crystal	symmetry	system	functional	remark	result	lab value
ordered In₀.₆₂₅Al₀.₂₅Ga₀.₁₂₅Te	C2	-	DFT-LDA	-	calculated band gap 0.31 eV	-
GeBiInTe₄	R3m	free-standing 2D crystal, 2 monolayers	rVV10	doubtful	ionization potential 4.90 eV	-
titanium monosulfide	P6̄m2	-	DFT (PBE)	-	mean Fermi velocity 2.254 10⁵ m/s	-
tantala (100) surface	Pmmn	9.6 Å slab	DFT (PBE)	-	ionization potential 6.09 eV	-
D019 YAl3	P63/mmc	neutral Al vacancy, 24-atom cell	r2SCAN meta-GGA	-	density of states within about 0.4 eV of the Fermi level 0.379 states/eV per atom	-
Ru2CoNiSi8	C2/m	-	MS2	doubtful: it includes the strain energy of another functional's geometry	formation energy -0.18 eV/atom	-
TiS2	P-3m1	-	optB88-vdW	-	formation energy -1.64 eV/atom	formation enthalpy -407.1 kJ/mol (hexagonal, 298 K)
V2CrFe	P4/mmm	(110) surface, 8.1 Å film	DFT (PBEsol)	doubtful	mean distance to the nearest neighbour 2.397 Å; distance between the film's outermost nuclei 6.050 Å; shortest distance between two atoms 2.307 Å	-